Computed values

When tetragonal Cr1 Fe2 N1 Pt1 (space group P4/mmm, no. 123) is calculated with r2SCAN, the Cr 3d electron count per atom (filled states) is 4.8, the centre of gravity of the occupied Cr 3d states with respect to the Fermi energy is -2.74 eV, the Fe 3d electron count per atom (filled states) is 6.5, the centre of gravity of the occupied Fe 3d states with respect to the Fermi energy is -3.58 eV, the Pt 5d electron count per atom (filled states) is 9.1 and the centre of gravity of the occupied Pt 5d states with respect to the Fermi energy is -3.76 eV. When orthorhombic Ag2 Y3 Zn9 (space group Immm, no. 71) is calculated with r2SCAN, the nearest-neighbour Zn–Zn distance is 2.45 angstrom, the shortest Ag–Zn bond length is 2.63 angstrom and the shortest Y–Zn bond length is 3.04 angstrom. When CrNiB (space group C2/m) is calculated with r2SCAN, the mean net atomic charge of Cr from Bader analysis is 0.93 e, the mean net atomic charge of Ni from Bader analysis is -0.28 e and the mean net atomic charge of B from Bader analysis is -0.66 e. When monoclinic Ag1 Bi2 Cl1 S3 (space group P2₁/m, no. 11) is calculated with r2SCAN, the elastic stiffness constant C46 is -4.4 GPa. We ran r²SCAN+rVV10 on monoclinic K3 Rb2 S6 U1 (space group C2/m, no. 12) and found that its D(EF) is 0.64 per eV per atom. When orthorhombic Ga1 Mn3 Ti4 (space group Pmmm, no. 47) is calculated with r2SCAN, the Ti 3d electron count per atom (filled states) is 2.9, the centre of gravity of the occupied Ti 3d states with respect to the Fermi energy is -1.71 eV, the Mn 3d electron count per atom (filled states) is 5.9, the centre of gravity of the occupied Mn 3d states with respect to the Fermi energy is -1.92 eV, the Ga 4s electron count per atom (filled states) is 1.2 and the centre of gravity of the occupied Ga 4s states with respect to the Fermi energy is -7.00 eV. We ran r²SCAN+rVV10 on rhombohedral Cl2 H1 La1 (space group R3m, no. 160) and found that its lanthanum electric field gradient (Vzz) is 12.0 ×10²¹ V/m², its η of the EFG at La is 0.00, its magnitude of the La quadrupole coupling constant is 59.5 MHz, its highest La NQR frequency is 12.8 MHz, its hydrogen electric field gradient (Vzz) is -0.42 ×10²¹ V/m² and its η of the EFG at H is 0.00. We ran r2SCAN on tetragonal Li2 O15 P2 U3 (space group I4₁/amd, no. 141) and found that its ratio of bulk to shear moduli (K/G) is 2.97, its P-wave velocity VP is 4.51 km/s, its speed of sound (transverse waves) is 2.17 km/s, its average sound velocity is 2.44 km/s, its Debye temperature θD is 297 K and its minimum lattice thermal conductivity is 0.82 W m-1 K-1. When orthorhombic In1 Ni2 P1 (space group Pmmn, no. 59) is calculated with r2SCAN, the Re εr at 633 nm wavelength is 1.3 and the dielectric loss factor ε″ at 633 nm wavelength is 20. We ran r2SCAN on monoclinic Ba1 F8 Sc2 (space group C2/m, no. 12) and found that its mean net atomic charge of Ba from Bader analysis is 1.75 e, its mean net atomic charge of Sc from Bader analysis is 2.28 e and its mean net atomic charge of F from Bader analysis is -0.79 e. We ran r²SCAN+rVV10 on C5H18CeClO10 (space group P-1) and found that its mean net atomic charge of Ce from Bader analysis is 2.33 e, its mean net atomic charge of H from Bader analysis is 0.43 e, its mean net atomic charge of C from Bader analysis is 0.68 e, its mean net atomic charge of O from Bader analysis is -1.27 e and its mean net atomic charge of Cl from Bader analysis is -0.75 e. When La4Ir2Sn (space group Cmcm) is calculated with r2SCAN, the product of resistivity and electron mean free path along the least favourable axis is 46.4 ×10⁻¹⁶ Ω m².